According to r2SCAN meta-GGA, BaHgPdF₆ (No. 5) has a main component Vzz of the EFG tensor at Ba of -8.70 ×10²¹ V/m², a Ba-site field-gradient asymmetry parameter of 0.23, a Ba quadrupolar coupling constant CQ (absolute value) of 49.6 MHz and a max. NQR freq. (Ba) of 25.0 MHz.
According to r2SCAN+rVV10, C₁₅H₁₇N₃O₄ (No. 2) has a mean Bader basin volume V_Bader of C of 9.2 Å3, a mean Bader basin volume V_Bader of H of 5.7 Å3, a mean Bader basin volume V_Bader of O of 15.7 Å3 and a mean Bader basin volume V_Bader of N of 14.8 Å3.
According to r2SCAN meta-GGA, SrIrAl₂ (No. 166) has an interband part of Im ε(ω) at a photon energy of 3 eV of 6.3 and an interband part of Im ε(ω) at a photon energy of 5 eV of 5.5.
According to r2SCAN meta-GGA, Cu₃Ga₂ (No. 12) has a minimum Cu–Ga interatomic distance of 2.53 Å.
According to r2SCAN meta-GGA, Ga₂AsS₄ (No. 126) has a main component Vzz of the EFG tensor at As of -21.0 ×10²¹ V/m², an As-site field-gradient asymmetry parameter of 0.00, an As quadrupolar coupling constant CQ (absolute value) of 158 MHz, a max. NQR freq. (As) of 78.8 MHz, a main component Vzz of the EFG tensor at S of -6.70 ×10²¹ V/m² and a S-site field-gradient asymmetry parameter of 0.27.
At the r2SCAN+U+rVV10 level, Na₂MnI₅ (No. 8) shows a minimum Mn–I interatomic distance of 2.74 Å and a minimum Na–I interatomic distance of 3.07 Å.
According to r2SCAN meta-GGA, Ni3PtGa2 (Cmmm) has a σ_abs/V for a small spherical nanoparticle in water at λ = 400–700 nm of 19 μm²/μm³ and a σ_abs/V for a small spherical nanoparticle in water at λ = 700–1350 nm of 3.9 μm²/μm³.
At the r2SCAN meta-GGA level, Ti₅NbIr₆ (No. 71) shows an interband part of Im ε(ω) at a photon energy of 3 eV of 25 and an interband part of Im ε(ω) at a photon energy of 5 eV of 15.
According to r2SCAN meta-GGA, ZrPd₂Au (No. 139) has an interband part of Im ε(ω) at a photon energy of 0.5 eV of 0.88, an interband part of Im ε(ω) at a photon energy of 0.75 eV of 4.0, an interband part of Im ε(ω) at a photon energy of 1 eV of 8.0, an interband part of Im ε(ω) at a photon energy of 1.25 eV of 11, an interband part of Im ε(ω) at a photon energy of 1.5 eV of 15 and an interband part of Im ε(ω) at a photon energy of 2 eV of 26.
According to r2SCAN meta-GGA, Sc₂Ni₂Sn (No. 65) has a real part of the dielectric constant at a wavelength of 633 nm of -0.58 and a dielectric loss factor ε″ at 633 nm wavelength of 14.
According to r2SCAN meta-GGA, Na₂Ga₂SeS₂ (No. 12) has a me* at 5° from the (100) plane normal of 0.27 mₑ, an electron effective mass along b of 0.28 mₑ and an electron mass 5° off the c-axis of 0.55 mₑ.
According to r2SCAN+rVV10, tetradymite-type Bi₂Te₂Se has an electron eff. mass (ab plane) of 0.10 mₑ and an electron effective mass along c of 0.29 mₑ.
According to HSE06 hybrid DFT, lutetium nickelate perovskite (No. 14) has a computed direct gap Eg^dir of 1.41 eV.
According to r2SCAN + SOC, C₂H₁₅MgNO₁₁S (No. 2) has a r2SCAN gap with SOC of 5.96 eV.
At the r2SCAN meta-GGA level, ordered Zr₀.₂₅Ti₀.₇₅Fe (No. 123) shows a minimum Ti–Fe interatomic distance of 2.62 Å and a minimum Zr–Fe interatomic distance of 2.69 Å.
According to r2SCAN meta-GGA, La₂Pt₃Ge (No. 69) has a CIELAB lightness L* of 73, a CIELAB red-green coordinate a* of 7, a b* value of 0.00 and a CIE 1976 a,b chroma of 7.